First-principles data

According to HSE, a Ni_Ge center in quartz-type germanium dioxide (with 11.1% nickel) has a lattice constant a of 5.076 Å, a lattice constant c of 5.699 Å, a mean distance from the doped site to its 4 nearest neighbours of 1.777 Å and a change in volume per atom of 0.408 %. According to r²SCAN, a Ti_Ta center (site 2 of 2) in Ta3Nb4C7 (No. 166) (with 11.1% titanium) has a lattice constant a of 3.159 Å, a lattice constant c of 54.17 Å, a mean distance from the doped site to its 6 nearest neighbours of 2.206 Å and a change in volume per atom of -0.383 %. According to GGA-PBEsol, Y2FeC2 (No. 12) has a lattice constant a of 10.76 Å, a lattice constant b of 4.977 Å, a lattice constant c of 6.604 Å, a density of 5.679 g/cm³, a mean distance to the nearest neighbour of 2.059 Å and a β of the conventional cell of 121.5 °. At the r²SCAN level, a Ta_Sc center (next to 3 C) in Sc8C3O (No. 166) (site fraction 1/16) shows a lattice constant a of 6.553 Å, a lattice constant c of 16.11 Å, a mean distance from the doped site to its 3 nearest neighbours of 2.117 Å and a change in volume per atom of -1.986 %.